Simulation summary

## Ca3NiIn3Ge2 [P-62m, no. 189]
PBEsol+DMFT results
largest lasting moment of a d shell in the paramagnet: 0.036 μB
largest instantaneous moment of a d shell: 0.967 μB
mass enhancement of the quasiparticles: 1.052